compound, symmetry, case, method, energy relative to the unstrained structure [meV/atom], longitudinal stress in uniaxial tension (+) or compression (−) [GPa]
trigonal CSi3, "P3m1, trigonal", "ε_[0001] = +1.2%, uniaxial", PET-OMAD-S (machine-learned potential), 1.761, 3.156